CHCHCH(ads) on NiSi2(111) with Si termination was studied in rev-vdW-DF2 (remark: this method missed its lab check), where its formation energy (reference species: CH4(g), H2(g)) equals 3.31 eV.

SiCl3_ad on the Si termination of tetragonal MoSi2(112) already bearing F adatoms at an areal density of 16.9 nm⁻² (surface cell area 1.24 nm²) was studied in optB88-vdW//rev-vdW-DF2 (remark: the same calculation in rev-vdW-DF2 missed its lab check on clean surfaces; the surface itself rearranges; the layer rearranges into a higher form than its reference, and a lower one may exist; may include a further rebuilding of the surface), where its formation energy (gas-phase references: HCl, SiH4, H2) equals -1.87 eV.

SiF2CH3 adsorbed on Si-terminated C49-TiSi2(021) (axes a < c < b) was studied in r2SCAN+rVV10//rev-vdW-DF2 (remark: the same calculation in rev-vdW-DF2 missed its lab check), where its formation energy relative to CH4(g), SiH4(g), HF(g) and H2(g) equals -3.32 eV.

TaNF2* on the N-terminated ε-TaN(10-11) surface was studied in r2SCAN+rVV10//rev-vdW-DF2 (remark: the same calculation in rev-vdW-DF2 missed its lab check), where its reaction energy to form it from solid tantalum and gaseous HF, NH3 and H2 equals -5.65 eV.

CC(O)O adsorbed on Mo(321) was studied in r2SCAN+rVV10//rev-vdW-DF2 (remark: the same calculation in rev-vdW-DF2 missed its lab check), where its formation energy (gas-phase references: CH4, H2O, H2) equals 1.06 eV.

Within HISS, amorphous InGaZnO4 (quenching rate = 3 K/ps) with one O atom replaced by N (O site, pre-defect bonds 1.84/1.86 Å to Ga and 2.20 Å to In, EF = EC, vs. ½N2 and ½O2) (remark: a learned potential made the glass; not checked against measurements, and a related check on crystals missed; a single hole may be bound too weakly; one site in one model) is found to have a formation energy in charge state 0 of 4.70 eV.

Within DFT-r2SCAN, an interstitial O2 molecule in amorphous In-Ga-Zn oxide (In:Ga:Zn = 1:1:2) (at a site beside a void where it rests at charge 0 as a triplet O2 molecule, with O bonded to no metal, and O bonded to no metal, Fermi level at the conduction band minimum, against O2 gas) (remark: a learned potential made the glass; not checked against measurements, and a related check on crystals missed; without dispersion; one site in one model) is found to have a formation energy in charge state 0 of 0.50 eV and a formation energy in charge state -1 of 0.16 eV.

Within PBEsol on r2SCAN geometries, a neutral V_Rh center in Rh in Fm-3m, no. 225 (remark: not checked against measurements) is found to have a defect formation energy of 2.17 eV.

Within DFT-r2SCAN, one N atom replacing one O atom in amorphous In-Ga-Zn oxide (In:Ga:Zn atomic ratio 3:1:2) (original O coordination: 1 Ga at 1.88 Å, 1 Zn at 2.01 Å, 2 In at 2.10 and 2.16 Å, electron chemical potential at the CBM, referred to half a molecule each of N2 and O2) (remark: a learned potential made the glass; not checked against measurements, and a related check on crystals missed; a single hole may be bound too weakly; one site in one model; may include the glass's own relaxation) is found to have a formation energy in charge state 0 of 4.57 eV.

F on O's site in amorphous In-Ga-Zn oxide (In:Ga:Zn = 1:1:4) (at an O site originally bonded to Ga at 1.85 Å, Ga at 1.85 Å, Zn at 1.92 Å, Fermi level at the conduction band minimum, against ½F2 and ½O2) was studied in DD-PBE0 (remark: a learned potential made the glass; not checked against measurements; one site in one model; the ion has left its site, so it's more like an interstitial near a neutral vacancy; includes a lasting rearrangement of the glass), where its formation energy in charge state -1 equals 0.36 eV.

interstitial O atom in the vicinity of the SiO2/Si3N4 interface (5.5 Å into the amorphous SiO2 from interface 1, bonded to 2 Si at charge 0, bonded to 2 Si at charge -2, Fermi level at the VBM of amorphous Si3N4, against O2 molecules) was studied in DFT-HSE06 (remark: one site in one model; not checked against measurements), where its defect formation energy in charge state -1 equals 2.82 eV.

Within optB88-vdW//rev-vdW-DF2, Co(CH3N(CH3)CH2CHN(CH3)CH3) adsorbed on Al/Co-terminated CoAl(110) (remark: the same calculation in rev-vdW-DF2 missed its lab check) is found to have a reaction energy to form it from solid cobalt and gaseous CH4, NH3 and H2 of 5.19 eV.

adsorbed H atom on N-precovered Ir(211), N precoverage 3.7 × 10¹⁴ cm⁻² (surface cell area 1.09 nm²) was studied in r2SCAN+rVV10//rev-vdW-DF2 (remark: the same calculation in rev-vdW-DF2 missed its lab check on clean surfaces), where its formation energy referenced to gas-phase H2 equals -0.56 eV and its change in adsorption energy relative to the clean surface (positive = weaker binding) equals 0.35 eV.

Within r2SCAN+rVV10//rev-vdW-DF2, BBB adsorbed on Ru/Si-terminated CsCl-type RuSi(110) (remark: the same calculation in rev-vdW-DF2 missed its lab check; the surface itself rearranges) is found to have a formation energy (reference species: BH3(g), H2(g)) of -1.50 eV.

interstitial O in amorphous In-Ga-Zn oxide (In:Ga:Zn = 10:1:1) (at a site where it rests at charge 0 as a peroxide ion, with O bonded to In at 2.18 Å, In at 2.26 Å, and O bonded to In at 2.16 Å, In at 2.22 Å, Fermi level at the conduction band minimum, against ½O2) was studied in DFT-HSE06 (remark: a learned potential made the glass; not checked against measurements, and a related check on crystals missed; one site in one model), where its formation energy in charge state 0 equals 1.09 eV and its formation energy in charge state -2 equals 0.11 eV.

SiH2Cl adsorbed on the Co/Si-terminated CoSi(100) surface was studied in r2SCAN+rVV10//rev-vdW-DF2 (remark: the same calculation in rev-vdW-DF2 missed its lab check; the slab's lower magnetic state isn't used), where its formation energy (gas-phase references: SiH4, HCl, H2) equals -2.54 eV.

(CH3)3CN adsorbed on Si-terminated tetragonal WSi2(112) was studied in RPBE//rev-vdW-DF2 (remark: the same calculation in rev-vdW-DF2 missed its lab check), where its formation energy (gas-phase references: CH4, NH3, H2) equals 3.66 eV.

CCH2OH adsorbed on the Co(0001) surface was studied in rev-vdW-DF2 (remark: this method missed its lab check), where its formation energy (gas-phase references: CH4, H2O, H2) equals 2.24 eV.

Within RPBE//rev-vdW-DF2, CCHCH2CCCH2CH2CO adsorbed on the Ru(0001) surface (remark: the same calculation in rev-vdW-DF2 missed its lab check) is found to have a formation energy (gas-phase references: CH4, H2O, H2) of 9.66 eV.

Within rev-vdW-DF2, the surface ring cyclo[CH(SiCl2)CHCHCHCH] on Si-terminated PtSi(011) (in the setting with b < a < c) (remark: this method missed its lab check) is found to have a formation energy relative to HCl(g), SiH4(g), CH4(g) and H2(g) of 1.83 eV.

SiCl2SiCl3 adsorbed on Si-terminated CoSi2(111) precovered with 2.7 Co per nm² (1.12 nm² cell) was studied in rev-vdW-DF2 (remark: this method missed its lab check on clean surfaces; an adsorbate has partly split), where its formation energy (gas-phase references: HCl, SiH4, H2) equals -6.49 eV and its change in adsorption energy relative to the clean surface (positive = weaker binding) equals -1.27 eV.

(N2)_i in amorphous In–Ga–Zn–O (In:Ga:Zn = 4:1:1) (relative to N2 gas with EF at the conduction band minimum, for a void-adjacent site whose q = 0 configuration is molecular N2 with neither N metal-bound) was studied in DFT-HSE06 (remark: a learned potential made the glass; not checked against measurements; without dispersion; one site in one model), where its formation energy in charge state 0 equals 1.48 eV.

Mo(NH2)(PF3) adsorbed on Mo/N-terminated β-Mo2N(001) was studied in r2SCAN+rVV10//rev-vdW-DF2 (remark: the same calculation in rev-vdW-DF2 missed its lab check; some starts fell apart, so it may be short-lived), where its formation energy referenced to solid Mo and gas-phase HF, PH3, NH3 and H2 equals -3.08 eV.

CH3NHCH2 adsorbed on the Ni(111) surface was studied in rev-vdW-DF2 (remark: this method missed its lab check), where its formation energy (gas-phase references: CH4, NH3, H2) equals 1.25 eV.

adsorbed Hf(N(CH3)2) fragment on the mixed Hf–N-terminated (100) facet of HfN was studied in optB88-vdW//rev-vdW-DF2 (remark: the same calculation in rev-vdW-DF2 missed its lab check; the program warned about an electronic state), where its reaction energy to form it from solid hafnium and gaseous CH4, NH3 and H2 equals 1.75 eV.

Within HSE06 (relaxed in HSE06), N on O's site in amorphous In-Ga oxide (In:Ga = 3:1) (at an O site originally bonded to Ga at 1.82 Å, In at 2.23 Å, In at 2.24 Å, Fermi level at the conduction band minimum, against ½N2 and ½O2) (remark: a learned potential made the glass; not checked against measurements, and a related check on crystals missed; one site in one model) is found to have a formation energy in charge state +1 of 4.90 eV, a formation energy in charge state 0 of 4.47 eV and a formation energy in charge state -1 of 3.89 eV.

Within HISS, F on O's site in amorphous In-Ga oxide (In:Ga = 1:2) (at an O site originally bonded to Ga at 1.82 Å, In at 2.10 Å, In at 2.21 Å, Fermi level at the conduction band minimum, against ½F2 and ½O2) (remark: a learned potential made the glass; not checked against measurements; one site in one model; includes a lasting rearrangement of the glass) is found to have a formation energy in charge state -1 of -0.01 eV.

Within rev-vdW-DF2, SiI2N(C(CH3)(NCH3))(CH3) adsorbed on Ni-terminated δ-Ni2Si(100) (axes b < a < c) (remark: this method missed its lab check; some starts fell apart, so it may be short-lived) is found to have a ΔE_form against gas-phase CH4, NH3, SiH4, HI and H2 of -0.31 eV.

Within r2SCAN+rVV10//rev-vdW-DF2, HCO(ads) on RuAl(100) with Al termination (remark: the same calculation in rev-vdW-DF2 missed its lab check) is found to have a formation energy (gas-phase references: CH4, H2O, H2) of 1.60 eV.

Within r2SCAN+rVV10//rev-vdW-DF2, atomic H adsorbed on Si-terminated Mo3Si(110) precovered with 7.4 Br per nm² (1.35 nm² cell) (remark: the same calculation in rev-vdW-DF2 missed its lab check on clean surfaces) is found to have a formation energy referenced to gas-phase H2 of -0.20 eV and a change in adsorption energy relative to the clean surface (positive = weaker binding) of -0.05 eV.

interstitial F in amorphous In-Ga oxide (In:Ga = 1:1) (at a site where it rests at charge -1 as a fluoride ion, with F bonded to In at 2.26 Å, In at 2.30 Å, Fermi level at the conduction band minimum, against ½F2) was studied in DFT-HSE06 (remark: a learned potential made the glass; not checked against measurements; one site in one model), where its formation energy in charge state -1 equals -2.85 eV.

Within DD-PBE0, one F atom replacing one O atom in amorphous In-Ga-Zn oxide (In:Ga:Zn atomic ratio 1:3:6) (O site, original bond lengths 1.82 Å (Ga), 1.87 Å (Zn), 1.94 Å (Zn), Fermi energy at the CBM, relative to ½F2 and ½O2) (remark: a learned potential made the glass; not checked against measurements; one site in one model) is found to have a formation energy in charge state +1 of -0.04 eV and a formation energy in charge state -1 of 0.41 eV.